[r²SCAN+rVV10] bare tungsten(110), reaction Mo(NMe2)4 → Mo(NMe2)3* + NMe2* (Mo(NMe2)4 = tetrakis(dimethylamido)molybdenum) at a full inhibitor layer of bis(dimethylamino)dimethylsilane (bound by SiMe2(NMe2)2 → SiC4H12N* + C2H6N*; 1.3 per nm²), less one molecule per cell,, 1.48 nm² cell (remark: the inhibitors move aside, over an unknown barrier): reacting Mo–N bond distance at the saddle point = 2.82 Å, reacting Mo–W bond distance at the saddle point = 2.74 Å, reacting N–W bond distance at the saddle point = 2.12 Å
[r²SCAN+rVV10] clean TiN(100) surface, reaction Mo(NtBu)2(NMe2)2 → Mo(NtBu)2(NMe2)* + NMe2* (Mo(NtBu)2(NMe2)2 = bis(tert-butylimido)bis(dimethylamido)molybdenum) at a full inhibitor layer of ethanol (bound by EtOH → C2H5O* + ½ H2; 6.7 per nm²), less one molecule per cell,, 1.78 nm² cell: reacting Mo–N bond distance at the saddle point = 2.87 Å, reacting N–Ti bond distance at the saddle point = 2.29 Å
[r²SCAN+rVV10] amorphous Si3N4 with 4.3 NH2 and 4.3 NH per nm², reaction N-H* + MoO2Cl2 → N-MoO2Cl* + HCl at a full inhibitor layer of methanesulfonic acid (bound by MeSO3H + NH2* → CH3SO3* + NH3; 3.4 per nm²), 1.16 nm² cell (remark: one patch of a glass that a learned potential made; the slab has a lower form): reacting Mo–N bond distance at the saddle point = 2.07 Å, reacting N–H bond distance at the saddle point = 1.44 Å, reacting Mo–Cl bond distance at the saddle point = 2.71 Å, reacting H–Cl bond distance at the saddle point = 1.47 Å